Calculated properties

## trigonal YSc2N3 (P-3m1), neutral hydrogen interstitial defect (H_i), 24-atom cell
DFT (PBEsol) results
N(E) within ~0.4 eV of E_F: 0.083 states/eV per atom

## hexagonal YRu3B2 (P6/mmm)
DFT-LDA results
N(E) within ~0.4 eV of E_F: 0.648 states/eV per atom

## rhombohedral Ti5C2N3 (R-3m)
PBEsol+U results
N(E) within ~0.4 eV of E_F: 0.311 states/eV per atom

## hexagonal TiMoS4 (P-6m2)
PBE+D3(BJ) results
remark: doubtful
N(E) within ~0.4 eV of E_F: 0.212 states/eV per atom

## hexagonal NbWS4 (P-6m2), vanadium substitutional on niobium, 1 in 4
vdW-DF results
N(E) within ~0.4 eV of E_F: 0.327 states/eV per atom
spin polarization near the Fermi level: -8.82 %
total magnetic moment per cell: 1.908 μ_B
largest local magnetic moment (spin contribution): 1.005 μ_B

## orthorhombic TiPdAlAs (Pmn2_1)
DFT (PBEsol) results
N(E) within ~0.4 eV of E_F: 0.741 states/eV per atom

## rhombohedral Hf2CO (R-3m), neutral nitrogen interstitial defect (N_i), 28-atom cell
r2SCAN meta-GGA results
N(E) within ~0.4 eV of E_F: 0.213 states/eV per atom

## cubic FeMn (Pm-3m), nickel substitutional on manganese (Ni_Mn), 12.5% Ni
DFT (PBEsol) results
N(E) within ~0.4 eV of E_F: 1.393 states/eV per atom
spin polarization near the Fermi level: 31.04 %
total magnetic moment per cell: 25.09 μ_B
largest local magnetic moment (spin contribution): 1.954 μ_B

## cubic MnFeNi6 (Fm-3m)
DFT (PBEsol) results
N(E) within ~0.4 eV of E_F: 0.882 states/eV per atom
spin polarization near the Fermi level: -21.14 %
largest local magnetic moment (spin contribution): 3.135 μ_B

## Ti4InAlC2 (P-6m2)
DFT (PBEsol) results
N(E) within ~0.4 eV of E_F: 0.392 states/eV per atom

## monoclinic Ta3Si5Ge (C2)
r2SCAN meta-GGA results
N(E) within ~0.4 eV of E_F: 0.282 states/eV per atom

## rock salt hafnium nitride (Fm-3m), neutral carbon interstitial defect (C_i), 32-atom cell
DFT (PBEsol) results
N(E) within ~0.4 eV of E_F: 0.271 states/eV per atom

## orthorhombic ZrTi3Si8 (C222)
revPBE results
N(E) within ~0.4 eV of E_F: 0.354 states/eV per atom

## orthorhombic TiMoN2 (Pmm2), neutral molybdenum antisite on the titanium site (Mo_Ti), 32-atom cell
DFT-LDA results
N(E) within ~0.4 eV of E_F: 0.203 states/eV per atom

## TiPtSe2Te2 (Pm)
r2SCAN+D3(BJ) results
N(E) within ~0.4 eV of E_F: 0.256 states/eV per atom

## LaRu2Al2B (P4/mmm), neutral B vacancy, 24-atom cell
r2SCAN meta-GGA results
N(E) within ~0.4 eV of E_F: 0.507 states/eV per atom